Simulation summary

Q: What does GGA-PBEsol give for the (001) face of WSTe (space group F-43m) (film 15.2 angstroms in thickness)?
A: The surface formation energy is 0.58 J m-2.

Q: What does r²SCAN give for copper replacing silver in Y2RuAgC (space group P4/mmm) (1 out of 6)?
A: The length of lattice vector a is 4.978 angstrom, the lattice parameter c is 3.868 angstrom, the average of the 22 shortest interatomic distances from the doping site is 3.586 angstrom and the per-atom volume change ΔV/V0 is -0.532 %.

Task: estimate the PET-OMat-S (machine-learned potential) result for InGa5Al4P6Sb4 (space group Cm).
Answer: Hill-averaged shear modulus GH 33.99 GPa, Hill-averaged Young's modulus 85.51 GPa, highest Γ-point phonon frequency of the simulation cell 419.4 cm-1, enthalpy of mixing ΔH_mix from the R3m end members In3Al2P3Sb2 and Ga3Al2P3Sb2 -2.078 meV per atom, Poisson's ratio νH in the Hill approximation 0.258 and empirically estimated Vickers hardness 5.132 GPa

Task: estimate the LDA result for Sn3Ge5Si4 (space group Pm).
Answer: density of states within about 0.4 eV of the Fermi energy 0.091 states/eV per atom, Hill-averaged shear modulus GH 46.75 GPa, Hill-averaged Young's modulus 114.6 GPa, Poisson's ratio νH in the Hill approximation 0.226 and empirically estimated Vickers hardness 7.059 GPa